Calculated properties

In6As5N in P31m, No. 157, -2.4% biaxial strain in the (0001) plane; DFT (PBEsol); cell volume per atom: 24.7 Å³/atom
NbTeSe, two-dimensional structure; DFT (PBE) (remark: without LO-TO splitting); ω_max(Γ): 269 cm-1
La2Ag4LiMg in P4/mmm, No. 123; PET-MAD-S 1.6 (machine-learned potential); lowest Γ-point phonon frequency excluding acoustic modes (imaginary reported as negative): -47.01 cm-1
MnFe2Ni9 in P-3m1, No. 164, +1.5% uniaxial strain along [1-100]; revPBE; mean density of states in a window of roughly ±0.4 eV centred on E_F: 0.780 states/eV per atom; spin polarization near the Fermi level: -37.71 %; maximum site-projected spin moment: 3.199 μ_B
HfTa2W4N7 in C2/m, No. 12; DFT (PBE); mean density of states in a window of roughly ±0.4 eV centred on E_F: 0.289 states/eV per atom
RuCo in R-3m, No. 166; r2SCAN meta-GGA (remark: not the ground state; doubtful: it includes the strain energy of another functional's geometry); ΔE (vs. Cmmm phase): -39.44 meV atom⁻¹
PdS2 in Pa-3, No. 205, on the lattice of PdSe2; DFT (PBE); lowest Γ-point phonon frequency excluding acoustic modes (imaginary reported as negative): 64.26 cm-1
ordered Ge0.75Sn0.25 in Cm, No. 8; PET-OMAD-S (machine-learned potential); ΔE_f: 0.04 eV per atom
Ag2CuSn in P3m1, No. 156, at 8 GPa; r2SCAN meta-GGA; cell volume per atom: 16.8 Å³/atom
Ga2AlP3 in P3m1, -1% biaxial strain in the (11-20) plane; GFN1-xTB (tight binding); E_strained − E_unstrained: 1.940 meV atom⁻¹; avg. in-plane stress (+ = tension): -1.425 GPa
ordered Si0.5Ge0.5 in Cm, No. 8, +1% biaxial strain in the (001) plane; DFT (PBE); largest Si–ligand distance in the first coordination shell: 2.456 angstrom; relative change in the (001) interplanar spacing: -0.405 %
ordered Hf0.75Zr0.25O2 in P-4m2, No. 115; PBE0@PBE; calculated lowest direct bandgap: 7.131 eV